First-principles data

Compound; Functional; Remark; Si_Rh–V_Rh pair migration barrier [eV]
bulk diffusion of Si in Rh; RPBE; the same calculation in r2SCAN missed its lab check; 1.03